Simulation summary

Al₂LaSi₂ [P3̄m1, no. 164]
functional: r2SCAN
formation energy from the elements: -0.46 eV/atom

Sn₄Pd₃ [C2/m, no. 12]
functional: r2SCAN
K0: 104 GPa